First-principles data

formula	symmetry	theory	result
intermetallic CoNi3Rh2	C2/m	r2SCAN	mean atomic volume 11.9 Å³/atom
rubidium scandium neptunium selenide Rb2Sc2NpSe6	C2/m	r2SCAN+rVV10	EFG Vzz (Rb) -5.50 ×10²¹ V/m²; Rb-site field-gradient asymmetry parameter 0.05; Rb quadrupolar coupling constant CQ (absolute value) 17.8 MHz; max. NQR freq. (Rb) 8.88 MHz; EFG Vzz (Sc) 0.13 ×10²¹ V/m²; Sc-site field-gradient asymmetry parameter 0.31
barium rhodium carbide Ba2RhC2	P-3m1	r2SCAN	stiffness matrix element C11 75.2 GPa; stiffness matrix element C12 43.1 GPa; stiffness matrix element C13 26.1 GPa; stiffness matrix element C33 270 GPa; stiffness matrix element C44 1.9 GPa; stiffness matrix element C14 -3.9 GPa
CaSiB	P-6m2	r2SCAN	ρλ figure of merit along the worst transport axis 19.6 ×10⁻¹⁶ Ω m²